Computed values

[one-shot HSE06 on r2SCAN+rVV10 orbitals and geometries] unsupported 5-cation-layer HfO2 (111) slab cleaved from the monoclinic P21/c phase, with 3 NH3 taken up on each face per 49 Å² cell (remark: not checked against measurements; sensitive to the arrangement of H): ionisation energy change ΔIE from the bare film (bulk band-edge reference, two-face average) = -2.89 eV